Simulation summary

compound & symmetry & system & theory & remark & result & measured \\
\hline
Mo$_{3}$WS$_{8}$ & Imm2 & Fe-for-Mo substitution (Fe$_{Mo}$) (site 2 of 2), 1 in every 6 substituted & PBE+D3(BJ) & - & total spin moment per cell 2.002 μ_B; largest single-site spin moment (m$_{max}$) 1.756 μ_B & - \\
WTaN$_{2}$ & P3m1 & (11-20) surface plane, 4.5 Å thin film & PET-OMAD-S (machine-learned potential) & - & surface energy γ 1.54 J/m^2 & - \\
AlIn$_{6}$PAs$_{6}$ & P1 & neutral P self-interstitial (P$_{i}$), 28-atom supercell, referenced to the pure elements & GGA-PBEsol & - & formation energy 2.10 eV & - \\
VZrS$_{4}$ & P-6m2 & Cl-for-S substitution (Cl$_{S}$) (next to 3 Zr), +1% biaxial strain in the (0001) plane, 1/16 doping & r²SCAN & doubtful: it includes the strain energy of another functional's geometry & substitutional energy -0.94 eV & - \\
PtNiCuAl3 & R3m & Sn substituting for Al (next to 3 Al, 3 Cu, 3 Ni and 1 Pt), 1 in 12 & r²SCAN+SOC & - & density of states N(E) averaged over approximately E$_{F}$ ± 0.4 eV 0.475 states/eV per atom & - \\
ReRu & R-3m & (10-10) surface, 6.3 Å film & PET-OMat-S (machine-learned potential) & - & surface energy γ 2.90 J/m^2 & - \\
MnLi$_{2}$O$_{2}$ & P-3m1 & (0001) surface plane, 20.9 Å thin film & GGA-PBEsol & - & net spin moment 1.00 Bohr magnetons per atom & - \\
CdTe (cadmium telluride) & - & (110) surface plane, 7.0 Å thin film & HSE & - & VBM depth below vacuum 5.71 eV & ionisation energy = 5.78 eV ((110) face, photothreshold) \\